{"compound": "triclinic SnCaSrGeSe4", "space_group": "P1, no. 1", "method": "r²SCAN+rVV10", "relative energy E_rel (reference: P2/m ordering) [meV/atom]": -26.11}
{"compound": "orthorhombic La4GeP2Se", "space_group": "Imma, no. 74", "method": "SG4", "remark": "doubtful: it includes the strain energy of another functional's geometry", "relative energy E_rel (reference: P2/m ordering) [meV/atom]": -0.252}
{"compound": "monoclinic TiZrHfN3", "space_group": "Cm, no. 8", "method": "optB88-vdW", "remark": "doubtful: it includes the strain energy of another functional's geometry", "relative energy E_rel (reference: P2/m ordering) [meV/atom]": -7.836}
{"compound": "orthorhombic Pb4SSe2Te", "space_group": "Imma, no. 74", "system": "Imma ordering, 46% unlike pairs", "method": "WC", "remark": "doubtful: it includes the strain energy of another functional's geometry", "relative energy E_rel (reference: P2/m ordering) [meV/atom]": -0.004}
{"compound": "monoclinic ordered GaSe0.5S0.5", "space_group": "P21/m, no. 11", "method": "rev-vdW-DF2", "relative energy E_rel (reference: P2/m ordering) [meV/atom]": 0.843}
{"compound": "orthorhombic Pb2CaSrTe4", "space_group": "Imma, no. 74", "system": "Imma ordering, 62% unlike pairs", "method": "PBEsol", "relative energy E_rel (reference: P2/m ordering) [meV/atom]": -9.154, "harmonic average of the effective mass of holes over crystal directions [m_e]": 0.146}
{"compound": "Cd2HfZrN4", "space_group": "Imma", "system": "Imma order with 62% unlike pairs", "method": "LDA", "remark": "doubtful: it includes the strain energy of another functional's geometry", "relative energy E_rel (reference: P2/m ordering) [meV/atom]": 97.95}
{"compound": "Rb4AuI2Cl", "space_group": "Cmmm", "method": "PET-OMat-S (machine-learned potential)", "relative energy E_rel (reference: P2/m ordering) [meV/atom]": 10.67}
{"compound": "monoclinic Co2Lu2Y2Mg3", "space_group": "C2/m, no. 12", "system": "C2/m ordering, 75% unlike pairs", "method": "optPBE-vdW", "remark": "doubtful: it includes the strain energy of another functional's geometry", "relative energy E_rel (reference: P2/m ordering) [meV/atom]": -7.947}
{"compound": "Mg2HfTiN4", "space_group": "P-1", "system": "P-1 order", "method": "HSE06", "remark": "doubtful: the cells may differ in a second way, such as a distortion that only some of them made, so their differences needn't come from the stated change", "relative energy E_rel (reference: P2/m ordering) [meV/atom]": -4.541}
{"compound": "monoclinic Pt2SnZrSe8", "space_group": "C2/m, no. 12", "method": "HSE06", "remark": "doubtful: it includes the strain energy of another functional's geometry", "relative energy E_rel (reference: P2/m ordering) [meV/atom]": -18.62}
{"compound": "triclinic SnCaCs2O4", "space_group": "P-1, no. 2", "system": "ordered, space group P-1", "method": "vdW-DF", "remark": "doubtful: it includes the strain energy of another functional's geometry", "relative energy E_rel (reference: P2/m ordering) [meV/atom]": -13.55}